DFT results

HSE06 hybrid DFT run on interstitial hydrogen near the interface between GeO2 and Ge(111), z = 1.2 Å into a-GeO2 (z = 0 at interface 1), nearest bonded atoms 1 O at q = +1 and 1 O at q = -1 (remark: one site in one model; the H stays a proton, with its electrons on the stack's own atoms) finished: net spin magnetic moment in charge state 0 = 1 μB, shortest bond length of the H atom, to O, charge state 0 = 0.974 Å, partial charge of the hydrogen atom from intrinsic atomic orbitals, charge state 0 = 0.38 e, maximum on-site spin moment from Hirshfeld partitioning, on Ge, charge state 0 = 0.44 μB
HSE06 hybrid DFT run on In-for-P substitution in suspended monolayer black phosphorus (remark: such sites, shapes and spins missed their lab check) finished: total spin moment, charge state 0 = 0.0 μB, nearest-neighbor In–P distance in charge state 0 = 2.51 Å, net atomic charge of In from Bader analysis, charge state 0 = 0.91 e, total spin moment, charge state -1 = 1 μB, nearest-neighbor In–P distance in charge state -1 = 2.57 Å, net atomic charge of In from Bader analysis, charge state -1 = 0.70 e
HSE06 hybrid DFT run on interstitial oxygen close to the interface of SiO2 with the (001) face of silicon (model 3), 0.1 Å on the Si side of interface 1, coordinated by 2 Si at charge 0 and by 2 Si at charge -2 (remark: one site in one model; its rebonding leaves an atom further out short of a bond) finished: net spin magnetic moment in charge state -2 = 0.00 μB, shortest bond length of the O atom, to Si, charge state -2 = 1.617 Å, partial charge of the oxygen atom from intrinsic atomic orbitals, charge state -2 = -0.93 e
HSE06-D3(BJ) on r2SCAN+rVV10 geometries run on one H atom on free-standing monolayer H-phase WS2 with the closest cross-face pair of S vacancies, landing-site geometry finished: net magnetic moment = 1 μB, calculated occupied–unoccupied gap at the Brillouin-zone centre (79-atom periodic sheet) = 0.95 eV
HSE06-D3(BJ) on r2SCAN+rVV10 geometries run on one B atom on free-standing monolayer h-BN with a vacancy cluster of one N and its three nearest neighbours, landing-site geometry (remark: bonds of the sheet break open) finished: net magnetic moment = 3 μB, calculated occupied–unoccupied gap at the Brillouin-zone centre (68-atom periodic sheet) = 1.54 eV
HSE06 hybrid DFT run on regular Si–Si bond with a single additional F atom, near the SiO2/unstrained Si0.25Ge0.75(001) interface, Si0.25Ge0.75 side of interface 2, d = 0.7 Å (remark: one site in one model) finished: net spin magnetic moment in charge state 0 = 1 μB, shortest bond length of the F atom, to Si, charge state 0 = 1.623 Å, partial charge of the fluorine atom from intrinsic atomic orbitals, charge state 0 = -0.55 e, maximum on-site spin moment from Hirshfeld partitioning, on Si, charge state 0 = 0.50 μB
HSE06 hybrid DFT run on extra O atom at an interstitial site near the amorphous Al2O3/amorphous InGaZn4O7 interface, 4.3 Å into the amorphous InGaZn4O7 from interface 1, bonded to 1 Ga + 1 In + 2 Zn at charge 0, bonded to 2 Al + 1 In + 1 Zn at charge -2 (remark: one site in one model; its depth differs with its charge) finished: net spin magnetic moment in charge state -1 = 1 μB, shortest bond length of the O atom, to Zn, charge state -1 = 1.988 Å, partial charge of the oxygen atom from intrinsic atomic orbitals, charge state -1 = -0.69 e, maximum on-site spin moment from Hirshfeld partitioning, on O, charge state -1 = 0.59 μB
HSE06 hybrid DFT run on interstitial C near the nitrided SiO2/4H-SiC(11-20) interface, in 4H-SiC at 7.3 Å from interface 2, charge-dependent bonding: 1 C + 2 Si (+2), 1 C + 3 Si (-2) (remark: one site in one model) finished: net spin magnetic moment in charge state -2 = 0.00 μB, d(C–C), shortest bond of the C atom, q = -2 = 1.467 Å, partial charge of the carbon atom from intrinsic atomic orbitals, charge state -2 = -0.98 e
HSE06 hybrid DFT run on interstitial O near the interface of SiO2 on Si0.75Ge0.25(001) strained to Si, 2.5 Å into the Si0.75Ge0.25 from interface 1, bonded to 2 Si at charge 0 (remark: one site in one model) finished: net spin magnetic moment in charge state 0 = 0.00 μB, shortest bond length of the O atom, to Si, charge state 0 = 1.625 Å, partial charge of the oxygen atom from intrinsic atomic orbitals, charge state 0 = -0.90 e
HSE06 hybrid DFT run on extra O atom at an interstitial site near the amorphous HfO2/amorphous In2O3 interface, distance to interface 2 = 0.3 Å, in a-HfO2, local coordination 1 Hf + 2 O at q = +2, 3 Hf at q = -2 (remark: one site in one model; its depth differs with its charge) finished: net spin magnetic moment in charge state -1 = 1 μB, shortest bond length of the O atom, to Hf, charge state -1 = 2.122 Å, partial charge of the oxygen atom from intrinsic atomic orbitals, charge state -1 = -0.57 e, maximum on-site spin moment from Hirshfeld partitioning, on O, charge state -1 = 0.50 μB
HSE06 hybrid DFT run on interstitial O near the interface of amorphous HfO2 on amorphous InGa3Zn2O8, 0.3 Å into the amorphous InGa3Zn2O8 from interface 1, bonded to 1 O + 2 Zn at charge +1, bonded to 2 Hf + 2 Zn at charge -2 (remark: one site in one model) finished: net spin magnetic moment in charge state -1 = 1 μB, shortest bond length of the O atom, to Zn, charge state -1 = 1.997 Å, partial charge of the oxygen atom from intrinsic atomic orbitals, charge state -1 = -0.73 e, maximum on-site spin moment from Hirshfeld partitioning, on O, charge state -1 = 0.69 μB
HSE06+D3(BJ) run on interstitial O near the interface of amorphous HfO2 on monolayer MoS2, 0.1 Å into the monolayer MoS2 from interface 2, bonded to 3 Hf at charge +2, bonded to 3 Hf at charge -2 (remark: one site in one model; the defect moves or rebonds away from this site; its depth differs with its charge) finished: net spin magnetic moment in charge state -2 = 0.00 μB, shortest bond length of the O atom, to Hf, charge state -2 = 2.093 Å, partial charge of the oxygen atom from intrinsic atomic orbitals, charge state -2 = -0.81 e
HSE06 hybrid DFT run on Sc_Hf near the a-HfO2/a-SiO2 interface, a-HfO2 side, 0.0 Å from interface 2, site with 7 O nearest neighbors (remark: one site in one model) finished: net spin magnetic moment in charge state -1 = 0.00 μB, shortest bond length of the Sc atom, to O, charge state -1 = 2.016 Å, partial charge of the scandium atom from intrinsic atomic orbitals, charge state -1 = 1.45 e
HSE06 hybrid DFT run on La_Al near the a-Al2O3/a-InGaZnO4 interface, a-InGaZnO4 side, 0.7 Å from interface 2, site with 4 O nearest neighbors (remark: one site in one model) finished: net spin magnetic moment in charge state 0 = 0.00 μB, shortest bond length of the La atom, to O, charge state 0 = 2.227 Å, partial charge of the lanthanum atom from intrinsic atomic orbitals, charge state 0 = 1.26 e
HSE06 hybrid DFT run on substitutional carbon (C_O) with additional hydrogen near the a-SiO2/a-InGaZnO4 heterointerface, 1.7 Å deep in a-InGaZnO4, measured from interface 1 (remark: one site in one model; the passivant doesn't stay bonded at the defect; its depth differs with its charge) finished: net spin magnetic moment in charge state 0 = 1 μB, maximum on-site spin moment from Hirshfeld partitioning, on C, charge state 0 = 0.64 μB
HSE06 hybrid DFT run on V_N–2H complex near the Al2O3/GaN(0001) interface, 6.2 Å inside GaN from interface 2, Al2O3/GaN on the (000-1) N face (remark: one site in one model) finished: net spin magnetic moment in charge state +1 = 0.00 μB
HSE06 hybrid DFT run on V_Si near the Al2O3/4H-SiC(0001) interface, 5.9 Å into 4H-SiC from interface 1 (Si face, (0001), 4H-SiC/Al2O3), site bonded to 4 C (remark: one site in one model) finished: net spin magnetic moment in charge state -4 = 0.00 μB, minimum C–C distance across the vacancy (q = -4) = 3.37 Å
HSE06 hybrid DFT run on an O vacancy near the interface of amorphous Al2O3 on ZnO(11-20), 3.9 Å into the ZnO from interface 2, at a site bonded to 4 Zn (remark: one site in one model) finished: net spin magnetic moment in charge state +2 = 0.00 μB, minimum Zn–Zn distance across the vacancy (q = +2) = 3.91 Å
HSE06 hybrid DFT run on O vacancy with added F near the interface of amorphous SiO2 on β-Ga2O3(-201), 1.0 Å on the β-Ga2O3 side of interface 1 (remark: one site in one model) finished: net spin magnetic moment in charge state 0 = 1 μB, shortest bond length of the F atom, to Ga, charge state 0 = 1.916 Å, partial charge of the fluorine atom from intrinsic atomic orbitals, charge state 0 = -0.45 e, maximum on-site spin moment from Hirshfeld partitioning, on Ga, charge state 0 = 0.53 μB
HSE06 hybrid DFT run on In_Hf near the a-HfO2/a-InGaZnO4 interface, a-HfO2 side, 2.1 Å from interface 1, site with 7 O nearest neighbors (remark: one site in one model) finished: net spin magnetic moment in charge state 0 = 1 μB, shortest bond length of the In atom, to O, charge state 0 = 2.051 Å, partial charge of the indium atom from intrinsic atomic orbitals, charge state 0 = 1.15 e, maximum on-site spin moment from Hirshfeld partitioning, on O, charge state 0 = 0.58 μB
HSE06 hybrid DFT run on a Ge dangling bond (backed by two Si and one Ge) with B in place of the Ge near the interface of SiO2 on relaxed Si0.5Ge0.5(001), 0.9 Å into the Si0.5Ge0.5 from interface 1 (remark: one site in one model) finished: net spin magnetic moment in charge state 0 = 0.00 μB, shortest bond length of the B atom, to Si, charge state 0 = 2.052 Å, partial charge of the boron atom from intrinsic atomic orbitals, charge state 0 = -0.43 e
HSE06 hybrid DFT run on a-La2O3/a-SiO2 interface with a nearby oxygen vacancy, z = 0.3 Å into a-SiO2 (z = 0 at interface 1), bonding neighbors: 2 La, 1 Si (remark: one site in one model) finished: net spin magnetic moment in charge state +1 = 1 μB, d_min(Si-La) across the vacancy, q = +1 = 3.55 Å, maximum on-site spin moment from Hirshfeld partitioning, on Si, charge state +1 = 0.50 μB
HSE06 hybrid DFT run on O vacancy near the interface of orthorhombic Hf0.5Zr0.5O2(100) on amorphous Al2O3, distance from interface 1 into o-Hf0.5Zr0.5O2: 5.9 Å, site bonded to 1 hafnium and 2 zirconium atoms (remark: one site in one model) finished: net spin magnetic moment in charge state -2 = 0.00 μB, d_min(Zr-Hf) across the vacancy, q = -2 = 3.08 Å
HSE06 hybrid DFT run on Br-treated OSi2≡Si dangling bond near the interface of the HfO2/SiO2 bilayer on Si(001), at a depth of 0.5 Å in Si, measured from interface 4 between its lower (001) face and SiO2 (remark: one site in one model; its depth differs with its charge) finished: net spin magnetic moment in charge state 0 = 0.00 μB, shortest bond length of the Br atom, to Si, charge state 0 = 2.228 Å, partial charge of the bromine atom from intrinsic atomic orbitals, charge state 0 = -0.22 e